{"formula": "Cs2MgCdAg2S4", "sg": "No. 21", "xc": "SevenNet-0+D3(BJ) (machine-learned potential)", "remark": "without LO-TO splitting", "maximum zone-center phonon frequency (no LO-TO splitting) [cm⁻¹]": 318}